Computed values

hydroxylated monoclinic HfO2(-111), with 2.3 terminal OH and 2.3 bridging OH per nm², bis(ethylcyclopentadienyl)ruthenium adsorbed on a full inhibitor layer of (dimethylamino)trimethylsilane (bound by SiMe3(NMe2) + H* → SiC3H9* + C2H7N; 3.1 per nm²), less one molecule per cell,, 1.31 nm² cell by optB88-vdW//r²SCAN+rVV10 (remark: not checked against measurements; the reference layer relaxed to a lower form) => molecular adsorption energy, E(surface + molecule) − E(surface) − E(molecule) -0.83 eV